[rev-vdW-DF2] reaction chd* → cyclo[CH2CHCHCHCHCH]* + H* on Ir(111) precovered with 2.5 Me-amd per nm², 1.61 nm² cell, Me-amd: N,N'-dimethylacetamidinate, chd: 1,3-cyclohexadiene (remark: this method missed its lab check on clean surfaces' barriers; the clean surface's cell may differ in width): energy of the transition state less that on the clean surface, both relative to the gas = 1.19 eV
[RPBE//rev-vdW-DF2] reaction Ru(CH2CHCHCH2)(PhEt)* → Ru(CH2CHCHCH2)* + PhEt* on Ru(10-15) precovered with 5.9 CO per nm², 1.69 nm² cell, PhEt: ethylbenzene (remark: the clean surface's value is doubtful; the saddle is mainly another motion than the bond's breaking): energy of the transition state less that on the clean surface, both relative to the gas = 1.75 eV
[rev-vdW-DF2] reaction Ti(N(CH3)2)4* → Ti(N(CH3)2)3* + N(CH3)2* on Si-terminated C54-TiSi2(111) precovered with 8.8 Si per nm², 1.82 nm² surface supercell (remark: this method missed its lab check on clean surfaces' barriers; the barrier may be far too high, as the path may not begin at the reactant's lowest pose; the search may have missed a lower arrangement of the layer; the clean surface was searched harder than the layer; it binds differently on the clean surface; the clean surface's cell may differ in width): energy of the transition state less that on the clean surface, both relative to the gas = 0.41 eV
[r2SCAN+rVV10//rev-vdW-DF2] reaction Rh(acac)3* + O* → Rh(CH3C(O)CHC(CH2)O)(acac)2* + OH* on Rh(211) precovered with 5.6 O per nm², 1.78 nm² cell, acac: acetylacetonate (remark: the same calculation in rev-vdW-DF2 missed its lab check on clean surfaces' barriers; the slab's lower magnetic state isn't used; the clean surface's cell may differ in width): energy of the transition state less that on the clean surface, both relative to the gas = 2.36 eV
[rev-vdW-DF2] the reaction CH3CH(CH3)OH* → CH3CH(CH3)O* + H* on Mo(110) precovered with 4.5 N(CH3)2 per nm², 1.12 nm² cell (remark: this method missed its lab check on clean surfaces' barriers; the layer rearranges into a higher form than its reference, and a lower one may exist; it binds differently on the clean surface): energy of the transition state less that on the clean surface, both relative to the gas = 0.84 eV
[r2SCAN+rVV10//rev-vdW-DF2] reaction Mo((CH3)3CN)2(N(CH3)2)2* → Mo(CH3C(CH2)(CH3)N)((CH3)3CN)(N(CH3)2)2* + H* on Si-terminated tetragonal MoSi2(112) precovered with 19.4 Mo per nm², 1.65 nm² surface supercell (remark: the same calculation in rev-vdW-DF2 missed its lab check on clean surfaces' barriers; the clean surface was searched harder than the layer; it binds differently on the clean surface): energy of the transition state less that on the clean surface, both relative to the gas = -4.71 eV
[rev-vdW-DF2] cleavage of SiCl4* into SiCl3* and Cl* on the (111) face of Ni/Si-terminated NiSi predosed with 0.6 iPr-dad per square nanometre, 1.54 nm² cell, iPr-dad: 1,4-diisopropyl-1,4-diazabutadiene (remark: this method missed its lab check on clean surfaces' barriers; the saddle is mainly another motion than the bond's breaking; the clean surface's cell may differ in width): energy of the transition state less that on the clean surface, both relative to the gas = -0.24 eV
[r2SCAN+rVV10//rev-vdW-DF2] reaction Si2H6* → 2 SiH3* on Si-terminated PtSi(011) (axes b < a < c) precovered with 17.7 Pt per nm², 1.58 nm² surface supercell (remark: the same calculation in rev-vdW-DF2 missed its lab check on clean surfaces' barriers; only an estimate, as no saddle converged; a reactant or product has no intact minimum; it binds differently on the clean surface): energy of the transition state less that on the clean surface, both relative to the gas = -0.53 eV